Simulation summary

* Sb substituting for Si at the coincidence interface of B20 CoSi(001) with Ti-terminated TiN(111), substituting on the most open Si site, one solute atom per 1.15 nm², matched at 6:15 surface cells, rotated by 0°, TiN strained by 1.5% and -2.4%: r2SCAN (remark: not checked against measurements; an idealized interface, with no sites tried inside the TiN; the host has moments that may be an artifact; the interface was relaxed in a higher electronic state) bulk-to-segregation-site energy difference for the solute, substitutional in bulk CoSi as reference (negative = exothermic segregation) -1.35 eV
* S substituting for Co at the B20 CoSi(001)/O-terminated α-quartz SiO2(0001) coincidence interface, solute coverage 1 atom per 1.54 nm², 8:7 coincidence cell, 0° rotation, SiO2 strained 2.9% and 1.8%: r2SCAN (remark: not checked against measurements; an idealized interface, with no sites tried inside the SiO2; the partner has distorted; the host has moments that may be an artifact; the interface was relaxed in a higher electronic state; the solute relaxes over 1 Å off that site) E_seg at the most stable segregation site, relative to a substitutional site in bulk CoSi (negative if bound) -5.99 eV